Computed values

* hexagonal CaPd5 (P6/mmm, No. 191): PBEsol + Boltzmann transport (remark: the same calculation in r2SCAN missed its lab check) phonon-limited resistivity at 373 K (along a) 24.6 μΩ cm, phonon-limited resistivity at 373 K (along c) 17.9 μΩ cm, phonon-limited resistivity at 373 K (averaged over directions) 21.9 μΩ cm
* tetragonal Zr2Si (I4/mcm, No. 140): r2SCAN + Boltzmann transport (remark: this method missed its lab check) phonon-limited resistivity at 373 K (along a) 40.2 μΩ cm, phonon-limited resistivity at 373 K (along c) 15.4 μΩ cm, phonon-limited resistivity at 373 K (averaged over directions) 26.1 μΩ cm
* orthorhombic Ca2MgPd2 (Immm, No. 71): RPBE + Boltzmann transport (remark: the same calculation in r2SCAN missed its lab check) phonon-limited resistivity at 373 K (along a) 7.31 μΩ cm, phonon-limited resistivity at 373 K (along b) 8.30 μΩ cm, phonon-limited resistivity at 373 K (along c) 10.4 μΩ cm, phonon-limited resistivity at 373 K (averaged over directions) 8.48 μΩ cm
* PdCd (P4/mmm): RPBE + Boltzmann transport (remark: the same calculation in r2SCAN missed its lab check) phonon-limited resistivity at 373 K (along a) 6.38 μΩ cm, phonon-limited resistivity at 373 K (along c) 3.20 μΩ cm, phonon-limited resistivity at 373 K (averaged over directions) 4.79 μΩ cm
* tetragonal LiBi (P4/mmm, No. 123): r2SCAN + SOC + Boltzmann transport (remark: the same calculation in r2SCAN missed its lab check) phonon-limited resistivity at 373 K (along a) 19.2 μΩ cm, phonon-limited resistivity at 373 K (along c) 51.3 μΩ cm, phonon-limited resistivity at 373 K (averaged over directions) 24.2 μΩ cm
* ε-Cu3Sn (Pmmn), with the a axis shorter than b: RPBE + Boltzmann transport (remark: the same calculation in r2SCAN missed its lab check) phonon-limited resistivity at 373 K (along a) 8.35 μΩ cm, phonon-limited resistivity at 373 K (along b) 9.62 μΩ cm, phonon-limited resistivity at 373 K (along c) 10.4 μΩ cm, phonon-limited resistivity at 373 K (averaged over directions) 9.38 μΩ cm
* tetragonal ZrNi2Al5 (I4/mmm, No. 139): r2SCAN + Boltzmann transport (remark: this method missed its lab check) phonon-limited resistivity at 373 K (along a) 14.4 μΩ cm, phonon-limited resistivity at 373 K (along c) 32.9 μΩ cm, phonon-limited resistivity at 373 K (averaged over directions) 17.7 μΩ cm
* tetragonal CaRh2Ge2 (I4/mmm, No. 139): r2SCAN + Boltzmann transport (remark: this method missed its lab check) phonon-limited resistivity at 373 K (along a) 21.6 μΩ cm, phonon-limited resistivity at 373 K (along c) 11.4 μΩ cm, phonon-limited resistivity at 373 K (averaged over directions) 16.6 μΩ cm